| compound | space group | experimental value | method | G [GPa] | Young's modulus (Y) [GPa] | Poisson coefficient | crystallographic density Dx [g/cm3] | bulk modulus [GPa] | elastic anisotropy (universal index) |
|---|---|---|---|---|---|---|---|---|---|
| Nd2(SO4)3 | No. 15 | density = 3.96 g/cm³ | r2SCAN meta-GGA | 32.6 | 83.3 | 0.28 | 4.00 | 61.0 | 0.93 |
| Mg8AuZn2 | Immm | - | r2SCAN meta-GGA | 27.0 | 69.2 | 0.28 | 4.04 | 52.5 | 3.4 |
| Sr2AgBiO6 | P21/c | - | r2SCAN meta-GGA | 29.4 | 79.2 | 0.35 | 6.52 | 74.7 | 6.9 |
| RhPd2In4 | I4/mmm | - | r2SCAN meta-GGA | 37.7 | 103 | 0.36 | 9.64 | 121 | 1.3 |
| Au2SbP2 | No. 12 | - | r2SCAN meta-GGA | 33.1 | 87.7 | 0.32 | 8.91 | 81.8 | 1.8 |
| CH3LaO7S | No. 78 | - | r2SCAN+rVV10 | 20.0 | 52.6 | 0.31 | 3.50 | 46.7 | 1.5 |
| Y3CoGa3Sn2 | No. 189 | - | r2SCAN meta-GGA | 43.3 | 108 | 0.25 | 6.63 | 70.1 | 0.92 |
| Mg3Au2In | No. 123 | - | r2SCAN meta-GGA | 20.3 | 55.3 | 0.36 | 8.36 | 65.5 | 2.7 |
| ScNi2Si2 | No. 129 | - | r2SCAN meta-GGA | 64.3 | 170 | 0.32 | 5.34 | 160 | 0.52 |
| PdGaRhO6 | No. 102 | - | r2SCAN meta-GGA | 92.9 | 246 | 0.32 | 6.69 | 226 | 3.4 |
| YPt2Al5 | No. 71 | - | r2SCAN meta-GGA | 57.4 | 148 | 0.29 | 7.15 | 118 | 0.10 |
| RbCaBiBr6 | No. 149 | - | r2SCAN+rVV10 | 4.7 | 12.6 | 0.35 | 3.95 | 12.1 | 2.8 |
| CrMn2B6 | No. 71 | - | r2SCAN meta-GGA | 246 | 591 | 0.20 | 5.70 | 326 | 0.20 |
| Sr4Pd4O11 | No. 1 | - | r2SCAN meta-GGA | 48.1 | 129 | 0.34 | 6.38 | 131 | 0.91 |
| Fe2IrPd | P4/mmm | - | r2SCAN meta-GGA | 92.0 | 240 | 0.31 | 12.6 | 206 | 1.2 |
| Ba5PdSe4 | I4/mmm | - | r2SCAN+rVV10 | 22.0 | 55.6 | 0.26 | 5.18 | 38.9 | 1.2 |